- adsorbate-free Cu(111), surface Cu atom (bonded to 9 Cu, and to In of the adsorbate; level with the adsorbate-free surface's top heavy atom; one of 2 alike) beside reacted InI3 (split into In (on Cu) and 3 × I (on Cu)), coverage 1.14 × 10¹⁴ cm⁻²: PBEsol ΔSCF on r2SCAN+rVV10 geometries (remark: its lab check passed, but had no case like this; other products may be lower) core-level Cu 2p3/2 binding energy (from the Fermi level, calibrated to one measured line) 932.80 eV, core-level Cu 2p3/2 binding-energy shift (relative to the substrate's own line) -0.01 eV